First-principles data

compound & space group & case & method & result \\
\hline
Rb$_2$U$_2$SnSe$_6$ & C2/m & - & r2SCAN+rVV10 & first-neighbor distance r(U–Se) 2.84 angstrom; first-neighbor distance r(Sn–Se) 3.01 angstrom; first-neighbor distance r(Rb–Se) 3.44 angstrom \\
Nb$_2$V$_3$Mo$_6$ & C2/m & - & r2SCAN & worst-axis ρ$_{0λ}$ 12.2 ×10⁻¹⁶ Ω m² \\
Y$_2$TaRu$_5$Si$_2$ & P4/mbm & Ru-99 Moessbauer spectrometry & r2SCAN & average isomer shift relative to Ru metal -0.27 mm/s \\
BaGdCuTe3 & Cmcm & - & r2SCAN+rVV10 & size of the spin moment per gadolinium atom with spin-orbit interaction included 6.99 μ_B \\